First-principles data

amorphous SiO2 with 4.1 OH per nm², band of the bend of OH bonded to Si (the lower in wavenumber of 2 such; 2 modes per cell) at the reacting site before the step O-H* + O-HfBr3* → (O)2HfBr2* + HBr (earlier: HfBr4 binds at O-H and loses Br as HBr), 1.5 nm² cell; r2SCAN+rVV10 (remark: not checked against measurements; one small patch, and a learned potential made the glass); absolute IR intensity A per cell (E-field perpendicular to the surface) 12 km/mol
clean Ru(0001), band of the in-plane vibration of H bonded to three Ru (the lower in wavenumber of 2 such; one mode per cell) at the reacting site before the step Me* + H* → CH4 (earlier: CH4 dissociates at a bond to H), 1.0 nm² surface cell; r2SCAN+rVV10 (remark: not checked against measurements); absolute IR intensity A per cell (E-field perpendicular to the surface) 0.3 km/mol
β-Si3N4(0001) with 6.0 NH2 and 6.0 NH per nm², band of the antisymmetric N-C stretch of CH3 bonded to N (one mode per cell) at the reacting site after the step N-H* + SiMe2(NMe2)2 → N-SiMe2(NMe2)* + HNMe2, 1.5 nm² cell; PBEsol (remark: not checked against measurements; the product may have lower forms); absolute IR intensity A per cell (E-field perpendicular to the surface) 3.0 km/mol
otherwise H-passivated (110) surface of Si, band of the symmetric Ge-H stretch of GeH3 bonded to Si (mixed with the symmetric Ge-H stretch of GeH3 bonded to Ge; one mode per cell) at the reacting site after the step Ge2H6(g) → GeH3* + GeH3* (at two bonded surface atoms (bare Si and bare Ge)), 1.3 nm² surface cell; r2SCAN+rVV10 (remark: not checked against measurements; the product may have lower forms); absolute IR intensity A per cell (E-field perpendicular to the surface) 5.0 km/mol
amorphous InGaZnO4 surface model (OH coverage = 6.9 nm⁻²), band of the W-O stretch of OH bonded to Ga and W (one mode per cell) at the reacting site after the step O-WF5* + H2O → O-WF4(OH)* + HF (earlier: WF6 binds at O-H and loses F as HF), 1.2 nm² surface cell; PBEsol (remark: not checked against measurements; one small patch, and a learned potential made the glass; the product may have lower forms); absolute IR intensity A per cell (E-field perpendicular to the surface) 7.5 km/mol
amorphous HfO2 surface model (OH coverage = 6.7 nm⁻²), band of the symmetric Hf-O stretch of OH bonded to two Hf (2 modes per cell) at the reacting site after the step O-H* + HfCl4 → O-HfCl3* + HCl, 1.2 nm² surface cell; r2SCAN+rVV10 (remark: not checked against measurements; one small patch, and a learned potential made the glass; the product may have lower forms; less sure, as it couples to atoms that were held); absolute IR intensity A per cell (E-field perpendicular to the surface) 6.8 km/mol
clean alpha-Al2O3 (0001), band of the rock of CH3 bonded to N (mixed with the antisymmetric deformation of CH3 bonded to N; the highest in wavenumber of 4 such; one mode per cell) at the reacting site after the step SiMe2(NMe2)2 → SiMe2(NMe2)* + NMe2*, 1.4 nm² surface cell; rev-vdW-DF2 (remark: not checked against measurements; other bonds also changed, which the equation doesn't show; the product may have lower forms); absolute IR intensity A per cell (E-field perpendicular to the surface) 24 km/mol
bare GaN(10-10) surface, band of the antisymmetric C-H stretch of CH3 bonded to N (4 modes per cell) at the reacting site after the step SiMe3(NMe2) → SiMe3* + NMe2*, 1.0 nm² surface cell; rev-vdW-DF2 (remark: not checked against measurements; the product may have lower forms); absolute IR intensity A per cell (E-field perpendicular to the surface) 56 km/mol
clean Cu(111), band of the antisymmetric Ru-O stretch of O bonded to three Cu and Ru (mixed with the symmetric Cu-O stretch of O bonded to three Cu; antisymmetric Cu-O stretch of O bonded to three Cu and Ru; one mode per cell) at the reacting site after the step RuO4 → RuO3* + O*, 0.9 nm² surface cell; r2SCAN+rVV10 (remark: not checked against measurements; the product may have lower forms); absolute IR intensity A per cell (E-field perpendicular to the surface) 0.9 km/mol
Mo(110), with half a layer of O in threefold hollows (2×1), band of the up-and-down vibration of H bonded to three Mo (mixed with the in-plane vibration of H bonded to three Mo; one mode per cell) at the reacting site after the step H2O → OH* + H* (H2O dissociates at a bond to H), 1.1 nm² cell; r2SCAN+rVV10 (remark: not checked against measurements; the product may have lower forms); absolute IR intensity A per cell (E-field perpendicular to the surface) 2.4 km/mol
bare Ir(111), band of the antisymmetric Si-F stretch of F bonded to Si (the lower in wavenumber of 2 such; one mode per cell) at the reacting site before the step F* + SiF3* → SiF4 (earlier: SiF4 dissociates at its bond to F), 1.0 nm² cell; r2SCAN+rVV10 (remark: not checked against measurements); absolute IR intensity A per cell (E-field perpendicular to the surface) 10 km/mol
diamond(111), with one H on each top C atom, band of the antisymmetric Hf-N stretch of N bonded to two C and Hf (mixed with the torsion of CH3 bonded to N; skeletal bend at N bonded to two C and Hf; 2 modes per cell) at the reacting site after the step C-H* + Hf(NMe2)4 → C-Hf(NMe2)3* + HNMe2, 0.9 nm² cell; PBEsol (remark: not checked against measurements; the product may have lower forms; less sure, as it couples to atoms that were held; rough, from few k-points); IR intensity per cell summed over both in-plane directions 46 km/mol
bare buckled-dimer Ge(100)-p(2×2) surface, band of the umbrella of CH3 bonded to N (2 modes per cell) at the reacting site after the step SiMe3(NMe2) → SiMe3* + NMe2*, 1.3 nm² surface cell; r2SCAN+rVV10 (remark: not checked against measurements; the product may have lower forms); absolute IR intensity A per cell (E-field perpendicular to the surface) 1.1 km/mol